Simulation summary

* GeSi2 (Cm), +1.6% uniaxial strain along [010]: PBEsol (remark: doubtful: the gap is so narrow that the bands may be inverted) average electron effective mass 0.24 m_e
* YSc2In2N5 (R-3m), -2% uniaxial strain along [1-100]: PBEsol (remark: doubtful) average electron effective mass 0.54 m_e
* rhombohedral Li8 O6 Zr1 (R$\bar{3}$), 9 GPa: SCAN (remark: doubtful) average electron effective mass 1.88 m_e
* trigonal F6 Rb1 Sn1 Tl1 (P3m1): PBEsol average electron effective mass 1.06 m_e
* rhombohedral I3 P1 (R$\bar{3}$), 2 GPa: GLLB-SC average electron effective mass 0.51 m_e
* 3R-MoSSe, -2% equibiaxial strain in (0001): GFN1-xTB (tight binding) (remark: doubtful: it relaxed to a cell whose proportions differ from the given one's by over 8%) average electron effective mass 1.02 m_e
* monoclinic O9 Pb3 Sn2 Ti1 (Pm): AM05 average electron effective mass 0.42 m_e
* trigonal Ba2 F1 N1 (P$\bar{3}$m1), +3% equibiaxial strain in (0001): PW91 average electron effective mass 0.32 m_e
* trigonal C2 Si1 Zr1 (P3m1): GLLB-SC (remark: doubtful) average electron effective mass 0.84 m_e
* cubic F3 Mn1 Na1 (Pm$\bar{3}$m): LDA+U average electron effective mass 0.54 m_e
* MgCdZn2O4 (C2), C2 order: PBE (remark: doubtful: it relaxed to a cell whose proportions differ from the given one's by over 8%) average electron effective mass 0.20 m_e
* orthorhombic Ge1 O8 Si1 Sn2 (Immm): PBE average electron effective mass 0.21 m_e
* tetragonal Cu2 Hf1 S4 Zn1 (I$\bar{4}$), +2% [110] uniaxial strain, lateral dimensions fixed: PBE average electron effective mass 0.58 m_e
* LaScO3 (C2/m), at 3 GPa: PBE (remark: doubtful) average electron effective mass 1.56 m_e
* monoclinic ordered Hf$_{0.25}$Ti$_{0.75}$O$_2$ (P2), +3% equibiaxial strain in (001): PBEsol (remark: doubtful) average electron effective mass 2.57 m_e
* monoclinic ordered PbSe$_{0.5}$Te$_{0.5}$ (Pm), -3% equibiaxial strain in (010): r²SCAN average electron effective mass 0.16 m_e
* trigonal Ge3 N4 (P31c), +3.6% [0001] uniaxial strain: PBE+D3(BJ) average electron effective mass 0.25 m_e
* B8 MgTe, +1% equibiaxial strain in (10$\bar{1}$0): PBEsol average electron effective mass 0.28 m_e
* tetragonal Fe1 Ga3 (P4$_2$/mnm): r²SCAN (remark: doubtful) average electron effective mass 1.03 m_e
* tetragonal ordered AlAs$_{0.4}$Sb$_{0.6}$ (I$\bar{4}$m2): PBEsol average electron effective mass 0.13 m_e
* trigonal Co1 Cr1 Na2 O4 (P$\bar{3}$m1): PBE average electron effective mass 1.68 m_e
* 24R-SiC (R3m), +0.75% uniaxial strain along [11-20]: GFN1-xTB (tight binding) (remark: doubtful) average electron effective mass 0.59 m_e [lab value: unstrained SiC (phase not stated): electron mass 0.6 m_e (mean value)]
* monoclinic Ge2 N1 O1 P1 (Cc), +1.2% equibiaxial strain in (001): PBEsol average electron effective mass 0.27 m_e
* Mg2ZnSSe2 (I-4m2): PBE average electron effective mass 0.18 m_e